{"formula": "oxygen-vacancy–fluorine complex near the interface of amorphous-Al2O3-capped monolayer MoS2", "case": "1.5 Å into the a-Al2O3 from interface 1", "xc": "HISS", "remark": "one site in one model; includes a wider rearrangement of the stack; a lower structure may be missing; not checked against measurements", "passivation reaction energy (negative if exothermic) exchanging atoms with F2 molecules (Fermi level at mid-gap of monolayer MoS2) [eV]": -4.29, "passivation reaction energy (negative if exothermic) from HF, releasing 1/2 H2 (Fermi level at mid-gap of monolayer MoS2) [eV]": -1.25}
{"formula": "O dangling bond (backed by one Si) with added F near the interface of SiO2 on Si(001) (model 3)", "case": "5.4 Å into the a-SiO2 from interface 1", "xc": "DFT-r2SCAN", "remark": "one site in one model; the site was built around H, so may be tight; a lower structure may be missing; the passivant doesn't stay bonded at the defect; the defect moves or rebonds away from this site; not checked against measurements", "passivation reaction energy (negative if exothermic) exchanging atoms with F2 molecules (Fermi level at mid-gap of Si) [eV]": -1.75, "passivation reaction energy (negative if exothermic) from HF, releasing 1/2 H2 (Fermi level at mid-gap of Si) [eV]": 1.06}
{"formula": "oxygen-vacancy–fluorine complex near the interface of amorphous-SiO2-capped monolayer MoS2", "case": "1.8 Å into the a-SiO2 from interface 1", "xc": "r2SCAN+rVV10", "remark": "one site in one model; includes a wider rearrangement of the stack; not checked against measurements", "passivation reaction energy (negative if exothermic) exchanging atoms with F2 molecules (Fermi level at mid-gap of monolayer MoS2) [eV]": -4.76, "passivation reaction energy (negative if exothermic) from HF, releasing 1/2 H2 (Fermi level at mid-gap of monolayer MoS2) [eV]": -1.95}
{"formula": "oxygen vacancy with incorporated fluorine near the interface between amorphous ZrO2 and the amorphous Al2O3 beneath it", "case": "0.9 Å into the a-Al2O3 from interface 1", "xc": "DFT-r2SCAN", "remark": "one site in one model; includes a wider rearrangement of the stack; a lower structure may be missing; not checked against measurements", "passivation reaction energy (negative if exothermic) exchanging atoms with F2 molecules (Fermi level at mid-gap of amorphous ZrO2) [eV]": -4.76, "passivation reaction energy (negative if exothermic) from HF, releasing 1/2 H2 (Fermi level at mid-gap of amorphous ZrO2) [eV]": -1.94}
{"formula": "O vacancy with 2 F atoms added near the interface between HfO2 and Ge(001)", "case": "0.4 Å into amorphous HfO2 from interface 1, the upper Ge(001) face against HfO2", "xc": "DFT-r2SCAN", "remark": "one site in one model; includes a wider rearrangement of the stack; not checked against measurements", "passivation reaction energy (negative if exothermic) exchanging atoms with F2 molecules (Fermi level at mid-gap of Ge) [eV]": -8.74, "passivation reaction energy (negative if exothermic) from 2 HF, releasing H2 (Fermi level at mid-gap of Ge) [eV]": -3.10}
{"formula": "a Ge dangling bond (backed by three Ge) with added F near the interface of GeO2 on Ge(001) (model 2)", "case": "2.3 Å into the Ge from interface 1", "xc": "DFT-HSE06", "remark": "one site in one model; the site was built around H, so may be tight; a lower structure may be missing; not checked against measurements", "passivation reaction energy (negative if exothermic) exchanging atoms with F2 molecules (Fermi level at mid-gap of Ge) [eV]": -3.53, "passivation reaction energy (negative if exothermic) from HF, releasing 1/2 H2 (Fermi level at mid-gap of Ge) [eV]": -0.63}
{"formula": "regular As-As bond + F, near the Al2O3/GaAs(001) interface, As-terminated", "case": "top interface Al2O3/GaAs(001) with As termination, no. 1, 1.0 Å on the GaAs side", "xc": "DFT-r2SCAN", "remark": "one site in one model; the passivant doesn't stay bonded at the defect; the defect moves or rebonds away from this site; includes a wider rearrangement of the stack; not checked against measurements", "passivation reaction energy (negative if exothermic) exchanging atoms with F2 molecules (Fermi level at mid-gap of GaAs) [eV]": -4.55, "passivation reaction energy (negative if exothermic) from HF, releasing 1/2 H2 (Fermi level at mid-gap of GaAs) [eV]": -1.73}
{"formula": "V_N–F pair near the Si3N4/GaN heterointerface on the polar faces", "case": "1.4 Å from the N-face GaN (000-1) interface (interface 2) into the amorphous Si3N4", "xc": "HISS", "remark": "one site in one model; not checked against measurements", "passivation reaction energy (negative if exothermic) exchanging atoms with F2 molecules (Fermi level at mid-gap of GaN) [eV]": -4.12, "passivation reaction energy (negative if exothermic) from HF, releasing 1/2 H2 (Fermi level at mid-gap of GaN) [eV]": -1.08}
{"formula": "defect complex of Al_Ga and F near the interface of amorphous HfO2 on amorphous InGaZnO4", "case": "2.9 Å into the a-InGaZnO4 from interface 1", "xc": "DFT-r2SCAN", "remark": "one site in one model; its depth differs with its charge; not checked against measurements", "passivation reaction energy (negative if exothermic) exchanging atoms with F2 molecules (Fermi level at mid-gap of amorphous InGaZnO4) [eV]": -2.10, "passivation reaction energy (negative if exothermic) from HF, releasing 1/2 H2 (Fermi level at mid-gap of amorphous InGaZnO4) [eV]": 0.72}
{"formula": "SiO2 on Si0.75Ge0.25(001) strained to the silicon lattice", "case": "Si dangling bond (backed by two Si and one Ge, a centre of the Pb family) with added F near the interface, z = 0.9 Å into Si0.75Ge0.25, with z = 0 at interface 1", "xc": "DFT-r2SCAN", "remark": "one site in one model; the site was built around H, so may be tight; a lower structure may be missing; not checked against measurements", "passivation reaction energy (negative if exothermic) exchanging atoms with F2 molecules (Fermi level at mid-gap of Si0.75Ge0.25) [eV]": -4.90, "passivation reaction energy (negative if exothermic) from HF, releasing 1/2 H2 (Fermi level at mid-gap of Si0.75Ge0.25) [eV]": -2.09}